First-principles data

With GGA-PBEsol, we obtain for SnGeSiN4 (space group P2_1/m) a minimum optical phonon frequency ω_min at the Γ point (imaginary modes negative) of 86.54 cm-1. Calculations on the (0 1 0) surface plane of BaNCSCl (space group P2_1/m) (9.1 Å thick film) with HSE06@PBE yield an electron affinity of 1.19 eV. Calculations on CdZnSe2 (space group R3m) with GGA-PBE yield an average volume per atom of 26.5 Å³/atom. Measurements on Pt2Si (I4/mmm) find a work function of 5.6 eV (approximate mid-value of reported values). With GGA-PBEsol, we obtain for the (1 0 0) surface plane of diplatinum silicide (Pt2Si) (space group I4/mmm) (5.9 Å thick film) an electron work function of 5.10 eV. Calculations on HfN (space group P63/mmc) with GGA-PBE yield a N(E) within ~0.2 eV of E_F of 0.265 states/eV per atom. With PBE+D3(BJ), we obtain for an ultrathin sheet of W2MoS5Se (space group Cm) (1L nanosheet) a harmonic average of the effective mass of holes over crystal directions of 0.482 m0. With HSEsol, we obtain for LiGaSeS (space group Cm) (remark: doubtful: it includes the strain energy of another functional's geometry) a mixing enthalpy with respect to R3m LiGaS2 and R3m LiGaSe2 of 5.027 meV per atom. With MACE-MPA-0 (machine-learned potential), we obtain for TaNb3Cr8 (space group P3m1) a Voigt–Reuss–Hill shear modulus of 67.09 GPa, a modulus of elasticity (Hill average) of 181.8 GPa, a maximum zone-centre phonon frequency ω_max of the modelled cell of 276.9 cm-1, a mixing enthalpy with respect to P63/mmc TaCr2 and P63/mmc NbCr2 of 1.624 meV per atom, a polycrystalline Poisson's ratio ν (Hill average) of 0.355 and a longitudinal wave speed c_L in a polycrystal of 5.891 km/s. With r²SCAN, we obtain for Nb on the Ti site in FeB-type titanium monosilicide (space group Pnma) (doped with 25% niobium) (remark: doubtful: the average over energy may be far from the value at the Fermi level itself, and can even change the other way) a N(E) within ~0.4 eV of E_F of 0.429 states/eV per atom. Calculations on Ge on the Sb site in Sc6FeSb2 (space group P-62m) (1 out of 6) with GGA-PBEsol yield a substitution energy E_sub of 0.35 eV. Calculations on Te on the Se site in zincblende beryllium selenide (1 out of 27) with SevenNet-l3i5 (machine-learned potential) yield a substitution energy E_sub of 1.01 eV. With GGA-PBEsol, we obtain for the (11-20) surface of HgZnTe2 (space group R3m) (8.9 Å film) a computed band gap of 1.09 eV. Calculations on the (0 1 0) surface plane of Fe3Co (space group Cmmm) (8.1 Å thick film) with GGA-PBE yield a N(E) within ~0.2 eV of E_F of 0.883 states/eV per atom, a spin polarization near the Fermi level of -50.16 % and a largest atomic spin magnetic moment of 2.742 Bohr magnetons. With PET-OMat-S (machine-learned potential), we obtain for a neutral Si monovacancy (site 4 of 4) in HfTi3Si4 (space group Pm) (32-atom supercell, elemental reference states) a formation energy E_f of 2.38 eV. Calculations on the (11-20) surface plane of HgMgSeTe (space group R3m) (9.0 Å thick film) with GGA-PBE yield a computed direct band gap of 1.410 eV. Calculations on RuNi (space group R-3m) with LDA yield a N(E) within ~0.4 eV of E_F of 1.503 states/eV per atom. With GGA-PBEsol, we obtain for the (1 0 0) surface plane of hafnium(IV) oxide (HfO2) (space group Pca2_1) (10.4 Å thick film) an avg. NN distance r_NN of 1.994 Å, a distance between the top and bottom atomic planes of the slab of 10.11 Å and a minimum distance between any two atoms of 1.952 Å. Calculations on neutral Ge on the Sn site in Sn2GeSi3N8 (space group C2) (28-atom supercell, elemental reference states) with r²SCAN (remark: doubtful: it includes the strain energy of another functional's geometry) yield a formation energy E_f of -0.44 eV. Calculations on MgCd2Zn3O6 (space group C2) with GGA-PBE yield a bulk elastic modulus of 112 GPa. With GGA-PBE, we obtain for WMo (space group Cmmm) an average volume per atom of 15.9 Å³/atom. With GGA-PBEsol, we obtain for the (1 1 0) surface plane of Heusler MnCo2Ge (6.0 Å thick film) an avg. NN distance r_NN of 2.385 Å, a distance between the top and bottom atomic planes of the slab of 4.145 Å and a minimum distance between any two atoms of 2.306 Å. Calculations on the (0001) surface plane of alpha-quartz germanium(IV) oxide (9.5 Å thick film) with optB88-vdW yield a valence band maximum below the vacuum level of 8.42 eV. With GGA-PBE, we obtain for NdY (space group R-3m) (remark: not the ground state) a N(E) within ~0.2 eV of E_F of 3.602 states/eV per atom, a spin polarization near the Fermi level of 60.47 % and a largest atomic spin magnetic moment of 3.282 Bohr magnetons. With vdW-DF2, we obtain for the (11-20) surface plane of TaWN2 (space group P3m1) (9.1 Å thick film) (remark: doubtful: it includes the strain energy of another functional's geometry) a γ_surf of 0.64 J/m2. Calculations on an ultrathin sheet of HfZrTiSnS8 with vdW-DF-C09 yield a valence band maximum below the vacuum level of 6.22 eV. With SevenNet-l3i5+D3(BJ) (machine-learned potential), we obtain for a neutral S monovacancy (site 3 of 3) in Mo2S3Se (space group P3m1) (24-atom supercell, elemental reference states) a formation energy E_f of 3.13 eV. Calculations on the (0 1 0) surface plane of Ti2HfCN2 (space group Imm2) (6.5 Å thick film) with PET-MAD-S 1.6 (machine-learned potential) yield a γ_surf of 1.68 J/m2. With PET-OMat-S (machine-learned potential), we obtain for neutral Ti on the Hf site in HfTiS2Se2 (space group P2/m) (24-atom supercell, elemental reference states) (remark: doubtful: it includes the strain energy of another functional's geometry) a formation energy E_f of 0.65 eV. With GGA-PBEsol, we obtain for the (0 1 0) surface plane of Bi2Sb2S3Te3 (space group Cm) (6.2 Å thick film) (remark: doubtful: the cell's symmetry or starting geometry may have kept it from a lower structure) a γ_surf of 0.36 J/m2. Calculations on a neutral Mo vacancy (site 5 of 5) in WMo7N8 (space group Pmm2) (32-atom cell, from the pure elements) with r²SCAN yield a formation energy E_f of -0.14 eV. Calculations on neutral Se on the Ge site (next to 2 S and 1 Se) in a sheet of Ge2SSe (32-atom supercell, elemental reference states) with GGA-PBEsol (remark: doubtful) yield a formation energy E_f of 1.59 eV. Calculations on the neutral H interstitial in tetragonal lithium metaborate (supercell of 32 atoms) with PBE0@PBE yield a computed E_gap (HOMO-LUMO) of 4.389 eV, a net magnetic moment of the simulation cell (spin only) of 1 Bohr magnetons and a largest atomic spin magnetic moment of 0.245 Bohr magnetons.